Calculated properties

[BEEF-vdW] RaPo₃(100) (P4/mbm), t_film = 12.3 Å: IP = 4.8 eV
[r2SCAN meta-GGA] WSTe (Pm), sheet, 2 layers: IP = 5.0 eV